DFT results

compound, symmetry, case, theory, computed width of the largest electronic gap close to EF [eV], computed E_LUMO − E_HOMO [eV], experimental value
Mg3V2O8, "Cmce, no. 64", -, LDA, 3.411, 3.411, "optical gap = 3.85 eV (fundamental absorption boundary, optical absorption)"
Al6Ge5, "R-3c, no. 167", "Sn dopant on a Ge site (Sn_Ge) (6-fold site), 1 of 20 replaced", HSE06, 0.707, 0.707, -